DFT results

Within AM05, Ta$_{2}$W$_{5}$ (C2/m) (remark: doubtful: it includes the strain energy of another functional's geometry) is found to have a ΔH$_{f}$ of -0.1 eV per atom. the HfPdNiAl (11$\bar{2}$0) surface (P$\bar{6}$m2) (10.4 Å thick) was studied in v2-sregTM, where its WF equals 4.5 eV. Ir$_{2}$PtAl$_{3}$ (P4/mmm) was studied in PET-OMat-S (machine-learned potential), where its bulk modulus equals 207 GPa. Within PBEsol, the Ta$_{3}$Nb$_{2}$Fe (100) surface (Cmmm) (9.0 Å thick) is found to have a surface energy of 2.5 J m⁻². Within HSE12, the AuSbS$_{2}$ (001) surface (P$\bar{1}$) (11.9 Å thick) is found to have a calculated band gap E$_{g}$ of 2.2 eV. Within GW (G0W0@r2SCAN), a neutral O vacancy (site 2 of 2) in Mn3WO6 (R3) (40-atom cell) is found to have a calculated widest band gap in the vicinity of the Fermi level of 1.950 eV and a calculated HOMO-LUMO gap of 1.950 eV. Iodine incorporated on the selenium sublattice in a sheet of SbSeCl (site fraction 1/10) was studied in LDA, where its WF equals 5.0 eV. The (10-10) surface of RuCo3 (P-3m1) (8.9 Å film) was studied in PBEsol, where its WF equals 4.9 eV.